First-principles data

| crystal | system | functional | result |
|---|---|---|---|
| pre-reactive complex in the gas-phase insertion reaction of SiCl(CH₃)₃ with SiHCl to give CH₃SiHClSiCl(CH₃)CH₃ | multiplicity: singlet | ωB97X-D3(BJ) | Si-C distance (bond that the reaction breaks) 1.85 Å; Si-C Mayer bond order (bond that the reaction breaks) 1.18; Si-Si distance (bond that the reaction forms) 3.89 Å; Si-Si Mayer bond order (bond that the reaction forms) 0.00; Si-C distance (bond that the reaction forms) 3.91 Å; Si-C Mayer bond order (bond that the reaction forms) 0.00 |
| TS1 in water for the HF₂⁻ ion breaking the Si-C linkage of Si(OH)₃-CH₃ (cluster model for a low-k organosilicate dielectric) | 1 further explicit water, etchant at 1 mol/L, associative path; at this point: Si-F forms | B3LYP-D4/C-PCM | Si-C distance (bond to the leaving group) 1.859 Å; magnitude of the imaginary frequency 131 cm-1; Si-F distance (forming bond) 2.179 Å; angle between the forming bond and the bond to the leaving group 84 degrees |